Task: estimate the MACE-MPA-0 (machine-learned potential) result for SrMn2N3 (Cmcm) (-1.5% biaxial strain in the (010) plane).
Answer: ΔE vs. the undeformed cell 2.376 meV/atom and average in-plane normal stress (+ tensile, − compressive) -1.855 GPa

Q: What does SevenNet-l3i5+D3(BJ) (machine-learned potential) give for monoclinic Zr2TiPtS8 (P2/m, #10) (+3.6% uniaxial deformation along [010])?
A: The ΔE vs. the undeformed cell is 9.044 meV/atom and the uniaxial stress σ (positive in tension) is 4.086 GPa.

Task: estimate the rVV10 result for Hf3Ti2S5Se5 (Cm) (-1% biaxial strain in the (010) plane).
Answer: ΔE vs. the undeformed cell 1.310 meV/atom and average in-plane normal stress (+ tensile, − compressive) -0.906 GPa

Q: What does MACE-MPA-0 (machine-learned potential) give for hexagonal Fe2Mo (P6_3/mmc, #194) (+1.5% (11-20) biaxial strain)?
A: The ΔE vs. the undeformed cell is 6.416 meV/atom and the average in-plane normal stress (+ tensile, − compressive) is 5.370 GPa.

Q: What does PET-OMat-S (machine-learned potential) give for monoclinic Pt3S3TeSe2 (Cm, #8) (+1.6% (001) biaxial strain) (remark: doubtful: it relaxed to a cell whose proportions differ from the given one's by over 8%)?
A: The ΔE vs. the undeformed cell is 2.514 meV/atom and the average in-plane normal stress (+ tensile, − compressive) is 1.129 GPa.

Task: estimate the r²SCAN+rVV10 result for α-GeSe (Pnma, #62) (+0.75% uniaxial deformation along [010]).
Answer: ΔE vs. the undeformed cell 0.254 meV/atom and uniaxial stress σ (positive in tension) 0.429 GPa

Q: What does PET-MAD-S 1.6 (machine-learned potential) give for WO3 (P4/nmm) (+2.25% shear strain between [001] and [100])?
A: The ΔE vs. the undeformed cell is 1.222 meV/atom and the τ is 1.232 GPa.

Q: What does r²SCAN+rVV10 give for orthorhombic PbSnSe2 (Amm2, #38) (+2% uniaxial deformation along [010])?
A: The ΔE vs. the undeformed cell is 1.983 meV/atom and the uniaxial stress σ (positive in tension) is 1.183 GPa.